Simulation summary

Compound	Symmetry	Case	Functional	Remark	Result
wurtzite aluminium nitride	-	vacancy–Zr defect pair (V_N–Zr_Al), charge 0, spin 1, about Cs symmetry, nucleus: Al with 3 N at 1.90 to 1.92 Å, 2.93 Å from the atom with the most spin, mean of 2 alike	r2SCAN on HSE06 geometries	the isotropic part lacks core polarization	isotropic ²⁷Al hyperfine coupling a 83.1 MHz; axial ²⁷Al hyperfine coupling b (A∥ = a + 2b) 7.73 MHz
As vacancy near the interface of pseudomorphic Al0.25Ga0.75As on GaAs(001)	-	7.8 Å into the Al0.25Ga0.75As from interface 2, at a site bonded to 1 Al + 3 Ga	HSE06 hybrid DFT	one site in one model; one charge is only metastable; this method missed its lab check	transition level above valence band of GaAs (+3/+1) -0.15 eV; transition level below conduction band of GaAs (+3/+1) 1.40 eV; transition level above valence band of Al0.25Ga0.75As (+3/+1) -0.01 eV; transition level below conduction band of Al0.25Ga0.75As (+3/+1) 1.58 eV; transition level above valence band of GaAs (+2/+1) -0.31 eV; transition level below conduction band of GaAs (+2/+1) 1.56 eV
N vacancy near the interface of SiO2 on Si3N4 (model 2)	-	0.0 Å into the amorphous Si3N4 from interface 1	HSE06 hybrid DFT	one site in one model; a metastable level; the defect moves or rebonds away from this site; includes a wider rearrangement of the stack; its rebonding leaves an atom further out short of a bond; an unsure charge correction; this method missed its lab check	transition level above valence band of amorphous Si3N4 (+3/+2) 1.29 eV
perovskite CaTiO3 with 6 Ba for Ca and 6 Zr for Ti in 8 formula units	-	one quasi-random cell, stress-free, space group P1	DD-PBE0 on r2SCAN+rVV10 geometries	not checked against measurements	calculated band gap 4.8 eV
H-covered 4H-SiC(11-20)	-	neutral S atom on C's site, 1.07 nm² cell	RPBE//r2SCAN+rVV10	r2SCAN+rVV10 missed its lab check; the dopant has lost some of that site's bonds	segregation energy from the fifth atomic layer to the top atomic layer (negative if favourable) -1.81 eV; segregation energy from the fifth atomic layer to the top atomic layer, with that site's H gone to the gas as ½ H2 (negative if favourable) -2.60 eV
argutite (germanium oxide)	-	diffusion of the Cl_O-V_O complex, path: the lowest for long-range travel, charge +3	r2SCAN meta-GGA	the pair may not be bound; a rival form or path lies close; not checked against measurements	migration barrier at a hydrostatic volume change of -1.5% 1.879 eV; migration barrier at a hydrostatic volume change of +1.5% 1.795 eV; migration barrier at -2% biaxial strain in the (001) plane 1.850 eV; migration barrier at +2% biaxial strain in the (001) plane 1.786 eV; migration barrier at -1% strain under uniaxial stress along [100] in the most favourable orientation 1.814 eV; migration barrier at +1% strain under uniaxial stress along [100] in the most favourable orientation 1.805 eV
monoclinic gallia	-	Ga monovacancy, charge +1, spin 1, on the Ga site with 4 O at a mean 1.84 Å, about C1 symmetry, nucleus: Ga with 6 O at 1.91 to 2.17 Å, 8.55 Å from the atom with the most spin	HSE06 hybrid DFT	a lower, rearranged state exists; the state is in doubt	quadrupole coupling eQVzz/h of ⁶⁹Ga 25.2 MHz; field-gradient asymmetry η 0.41; net spin on the atom (in its Voronoi cell) -0.001 electrons; net s spin on the atom (in its PAW sphere) -0.001 electrons; net p spin on the atom (in its PAW sphere) -0.001 electrons; net d spin on the atom (in its PAW sphere) 0.001 electrons
zinc-blende Si0.5Ge0.5	F-43m, #216	vacancy–B defect pair (V_Si–B_Ge), an ordered alloy, charge +1, C3v symmetry, local vibrational mode: the 4th highest of 4, 2-fold degenerate, in a phonon gap	r2SCAN meta-GGA	its lab check passed, but had no case like this	harmonic wavenumber 274 cm-1; harmonic wavenumber (¹⁰B in place of ¹¹B at the defect's B) 276 cm-1
clean Rh(111)	-	Ga atom (in a molecule with no bond to the surface; bonded to 3 C) of intact adsorbed GaEt3, coverage 1.01 per nm²	RPBE ΔSCF on r2SCAN+rVV10 geometries	its lab check passed, but had no case like this; its calibration, in a metal, may not carry over; at best metastable, as a reacted form is lower; a charge-transfer final state, so the main line may lie higher	core-level Ga 2p3/2 binding energy (from the Fermi level, calibrated to one measured line) 1117.01 eV
amorphous In-Ga-Zn-O (In:Ga:Zn = 1:3:6)	-	Ga atom (with a share of the trapped electrons; neighbours O at 1.88, 1.88 and 1.95 Å; nearest metal Ga at 2.43 Å; 2.11 Å from the defect) at an O vacancy holding one H (charge -1; as H on metal; the missing O was bonded to 1 Ga and 3 Zn; nearest metals Zn at 1.9 Å, Zn at 2.0 Å, Ga at 2.1 Å, Zn at 2.7 Å and Ga at 2.8 Å)	LAK on r2SCAN geometries	such values missed their lab check; a learned potential made the glass; metals trap two of the electrons, and in HSE06 such forms are almost never as stable as charge +1; the sign means little, as η is near 1	quadrupole coupling C_Q of ⁷¹Ga -30.7 MHz; field-gradient asymmetry η 1
Al(CH3)2Cl on Al-terminated RuAl(100) with a preadsorbed CH3 density of 6.5 × 10¹⁴ cm⁻²	-	1.07 nm² cell	rev-vdW-DF2	this method missed its lab check on clean surfaces; an adsorbed state may be short-lived	adsorption energy (negative if bound) -0.49 eV
bilayer of SnSSe (S-Sn-Se from the bottom) in AbC AcB stacking	-	sites lettered from the bottom, anions in capitals	rev-vdW-DF2	not checked against measurements; sensitive to the choice of valence shells	interlayer spacing between the facing atomic planes 2.965 Å
the reaction Al(CH3)2Cl* → Al(CH3)Cl* + CH3* on Al/Ni-terminated NiAl(110) precovered with 7.5 Cl per nm²	-	0.94 nm² cell	harmonic transition-state theory on r2SCAN+rVV10//rev-vdW-DF2	the same calculation in rev-vdW-DF2 missed its lab check on clean surfaces' barriers; the layer rearranges into a higher form than its reference, and a lower one may exist; an adsorbed state may be short-lived; only an estimate, as no saddle converged; may be too fast, as any rise to the separated fragments isn't counted	log10 of the forward rate constant in s⁻¹ (200 °C) 5.0; log10 of the forward rate constant in s⁻¹ (300 °C) 6.3; log10 of the forward rate constant in s⁻¹ (400 °C) 7.2
cubic BN (boron nitride)	F-43m, #216	knocked-on boron atom, bonded to 4 N, 184-atom cell at 0 K, kicked along [-1 0.15 0.55], 46° from pointing at a bonded neighbour, on a line that passes 0.7 Å from the N atom 2.9 Å ahead, one trajectory after a recoil of 97.2 eV	r2SCAN molecular dynamics	-	potential energy over the perfect crystal's (at 258.46 fs) 31.97 eV
sublimation Nb2(OiPr)8(OMe)2(s) → Nb2(OiPr)8(OMe)2(g)	-	molecular crystal, space group P-1, 1 formula unit per primitive cell, hypothetical packing copied from the Ta analogue	r2SCAN+rVV10//rev-vdW-DF2	the same calculation in rev-vdW-DF2 missed its lab check on differences between like compounds	static sublimation energy (no vibrations) 152.4 kJ/mol; sublimation enthalpy at 298 K 150.1 kJ/mol
amorphous In-Zn oxide (In:Zn = 1:5)	-	Zn atom (bonded to 4 O; 3.64 Å from the defect) at interstitial H (charge -1; as a hydroxyl; nearest metals Zn at 2.4 Å, Zn at 2.4 Å, Zn at 2.6 Å, Zn at 2.8 Å and In at 2.9 Å)	LAK on r2SCAN geometries	such values missed their lab check; a learned potential made the glass; it may ionize in a larger cell; metals trap two of the electrons, and in HSE06 such forms are almost never as stable as charge +1	quadrupole coupling C_Q of ⁶⁷Zn -15.7 MHz
[Sn(NH3)(H2O)4]²⁺ = [Sn(NH3)(OH)(H2O)2]⁺ + H2O + H⁺ (aqueous)	-	-	ωB97M-V/SMD//B3LYP-D4 with 12 explicit outer waters	this method missed its lab check; the method's mean absolute error on like measurements is 1.6 log units	pKa at 25 °C 1.8; standard Gibbs energy of reaction at 25 °C 10.1 kJ/mol
hexagonal cadmium(II) selenide	-	Ir replacing Cd	r2SCAN+rVV10 with HSE06 band edges	such peaks were too low in GaN	emission peak if radiative (electron capture at charge +1) 0.53 eV
NiSi(010) surface step CH3N(CH3)CHC(CH2)O(ad) → CH3N(CH2)CHC(CH2)O(ad) + H(ad) (Ni/Si-terminated, cell edges b < a < c)	-	-	harmonic transition-state theory on r2SCAN+rVV10//rev-vdW-DF2	the same calculation in rev-vdW-DF2 missed its lab check on barriers	log10 of the forward rate constant in s⁻¹ (200 °C) 0.8; log10 of the forward rate constant in s⁻¹ (300 °C) 3.1; log10 of the forward rate constant in s⁻¹ (400 °C) 4.7; log10 of the backward rate constant in s⁻¹ (300 °C, per site at unit coverages) -2.1
dissociation of adsorbed BH3 into BH2* and H* on Ir(211) bearing 1.6 hexafluoroacetylacetonate per nm²	-	1.82 nm² cell, hfac: hexafluoroacetylacetonate	harmonic transition-state theory on rev-vdW-DF2	this method missed its lab check on clean surfaces' barriers; an adsorbed state may be short-lived; no saddle, as the path falls straight to the products; may be too fast, as any rise to the separated fragments isn't counted; a reactant or product has no intact minimum; further bonds break past the saddle	log10 of the backward rate constant in s⁻¹ (300 °C, per site at unit coverages) 11.9
the gas-phase dissociative electron attachment e⁻ + Ti(OtBu)4 → Ti(OtBu)3⁻ + OtBu	-	-	PBE0-D3(BJ)//ωB97X-D3(BJ)	not checked against measurements	thermochemical threshold energy at 0 K 4.08 eV
α-aluminium oxide	-	F–C defect pair (F_O–C_Al), charge +3, C1 symmetry, local vibrational mode: the 2nd highest of 3	HSE06 at r2SCAN's lattice	its lab check passed, but had no case like this	harmonic wavenumber 1433 cm-1
Ge DB (Ge_2Si back-bonded) near SiO2/relaxed Si0.25Ge0.75(001)	-	0.5 Å into the Si0.25Ge0.75 from interface 2, total charge 0, reaction: Ge• + H2O → Ge-OH + H	r2SCAN+rVV10	one path at one site in one model; the bonds that change differ from those named; the released atom ends up bonded, not free; may include a change elsewhere in the stack; not checked against measurements	energy of the transition state relative to the neutral dangling bond alone and H2O in the gas 0.62 eV; energy of the final state relative to the neutral dangling bond alone and H2O in the gas -0.14 eV
InAl3As4	P-43m	Na on In's site, an ordered alloy	DD-RSH-CAM	not converged with the cell's size	emission width at 300 K (electron capture at charge -1) 0.31 eV
gaseous CFCl3	-	name: trichlorofluoromethane	G0W0@ωB97X-D3(BJ)//ωB97X-D3(BJ)	-	binding energy of occupied level 1 (counted from the highest, with levels of like energy grouped) 11.9 eV; binding energy of occupied level 2 (counted from the highest, with levels of like energy grouped) 12.3 eV; binding energy of occupied level 3 (counted from the highest, with levels of like energy grouped) 13.1 eV; binding energy of occupied level 4 (counted from the highest, with levels of like energy grouped) 13.5 eV; binding energy of occupied level 5 (counted from the highest, with levels of like energy grouped) 15.2 eV; binding energy of occupied level 6 (counted from the highest, with levels of like energy grouped) 18.4 eV
bimolecular gas-phase exchange TaH(CH3O)4 + AlH3 → TaH2(CH3O)3 + AlH2(CH3O)	-	-	collision-limit rate theory on ωB97M-V//ωB97X-D3(BJ)	not checked against measurements; no saddle was found, and the real rate may be far lower; the pair may be trapped as a complex	log10 of an upper bound on the rate constant in cm³ molecule⁻¹ s⁻¹ (100 °C, high-pressure limit) -9.6; log10 of an upper bound on the rate constant in cm³ molecule⁻¹ s⁻¹ (200 °C, high-pressure limit) -9.4; log10 of an upper bound on the rate constant in cm³ molecule⁻¹ s⁻¹ (300 °C, high-pressure limit) -9.3; log10 of an upper bound on the rate constant in cm³ molecule⁻¹ s⁻¹ (400 °C, high-pressure limit) -9.3
binding of C6H6O to [MoO4]²⁻ in water to give [MoO3(C6H5O)(OH)]²⁻	-	ligand, in any protonation state: phenolate	ωB97M-V/SMD//B3LYP-D4 with no outer waters	not checked against measurements, and ωB97M-V/SMD's mean absolute error on binding constants is 9.3 log units	log10 of the equilibrium constant at 25 °C -7.9; standard Gibbs energy of reaction at 25 °C 45.0 kJ/mol
cubic AuAl2 (purple gold)	Fm-3m, #225	Mg replacing Al	r2SCAN meta-GGA	not checked against measurements	solution energy (against bulk Mg and bulk Al) 0.09 eV
bare (110) face of GaAs	-	N atom (in C2H6N; bonded to 2 C, and to Ga of the surface) of the adsorbed product of the step Ti(NMe2)4 → Ti(NMe2)3* + NMe2*, coverage 0.74 per nm²	r2SCAN ΔSCF on r2SCAN+rVV10 geometries	its lab check passed, but had no case like this; the product may have lower forms	core-level N 1s binding energy (from the vacuum level of the adsorbate-free surface, calibrated to one measured line) 402.25 eV
P substituting for Si at the coincidence interface of Si-terminated CoSi2(111) with Si-terminated 3C-SiC(111)	-	one solute atom per 1.10 nm², matched at 9:13 surface cells, rotated by 13.9°, SiC strained by 1.5% and 1.5%	DFT (PBEsol)	not checked against measurements; an idealized interface, with no sites tried inside the SiC	segregation energy from a substitutional site in bulk CoSi2 (negative if bound) (most stable site) -0.64 eV
hexagonal Ti5Si3 (pentatitanium trisilicide)	P6_3/mcm, #193	V_Ti–S complex, the lowest of the inequivalent Ti sites, S next to 5 Ti, including the vacancy's formation, S taken from S2 gas, removed Ti referred to the pure element	r2SCAN meta-GGA	not checked against measurements; a site further from the vacancy may bind it more	solution energy (without zero-point energy) -0.35 eV; solution energy (with zero-point energy) -0.31 eV
V2AlC	P63/mmc	Ag migration by the interstitial mechanism	r2SCAN meta-GGA	-	magnetic moment of Ag (in the lowest state) 0 μB; relaxation volume (in the lowest state) 19.5 Å³; shortest Ag-Al distance (in the lowest state) 2.23 Å; shortest Ag-V distance (in the lowest state) 2.74 Å